Compound; Space group; Method; Remark; Formation energy referenced to the P213 phases of IrSbSe and IrSbS [meV atom⁻¹]
ordered IrSbSe₀.₂₅S₀.₇₅; R3; vdW-DF-cx; doubtful: it includes the strain energy of another functional's geometry; 9.110
ordered IrSbSe₀.₅S₀.₅; P2₁; hybrid DFT (HSE06); -; 11.84